At the level of a mean-field microkinetic model on RPBE//rev-vdW-DF2 (worse than guessing on published processes), thermal ALD of Ru on Ru(10-15) from Ru(dmbd)(CO)3, then O3 (doses: 10 Pa for 2 s then 100 Pa for 10 s, with 5 s purges, dmbd: 2,3-dimethylbutadiene) (remark: this model missed its lab check; every site acts as a step edge in the model; the precursor already loosens a ligand as it lands; the model has no sink for the precursor's carbon, so any that stays limits growth; saturation is unsure, as dense layers rebuild the surface; unlimited, CVD-like growth from an endless supply of gas) shows a net Ru loading per cycle at T = 200 °C of 160 atoms/nm². At the r2SCAN level, a Ga atom (bonded to 4 O; 3.17 Å from the defect) at an O vacancy holding one H (charge -1; as H on metal; the missing O was bonded to 2 Ga and 1 Zn; nearest metals Ga at 1.5 Å, Ga at 1.7 Å, Zn at 2.3 Å, Ga at 3.2 Å and Ga at 3.3 Å) in amorphous multicomponent oxide with In, Ga and Zn cations in a mole ratio of 1:3:2 (remark: such values missed their lab check; a learned potential made the glass; metals trap two of the electrons, and in HSE06 such forms are almost never as stable as charge +1) shows a ⁷¹Ga quadrupolar coupling constant C_Q of 18.0 MHz and a η_Q of 0.77. At the rev-vdW-DF2 level, the loss of F from Al(N(CH3)2)F* forming Al(N(CH3)2)* and F* over NiAl(100) (Al-terminated) (remark: this method puts whole depositions too far uphill) shows a surface reaction energy ΔE, each adsorbate in its own cell of 0.01 eV. At the r2SCAN+rVV10 level, a gain peak (mostly the O-H stretch of OH bonded to Si) in the infrared difference spectrum (after less before, reacting groups only, field normal to the surface, 20 cm-1 line width) of the step O-HfI3* + NH3 → O-HfI2(NH2)* + HI (earlier: HfI4 binds at O-H and loses I as HI) on alpha-cristobalite SiO2 (101) surface carrying 4.9 × 10¹⁴ single silanols/cm² (1.6 nm² cell) (remark: not checked against measurements; the product may have lower forms) shows an IR intensity gained per cell (single-line equivalent at equal height) of 5.7 km/mol.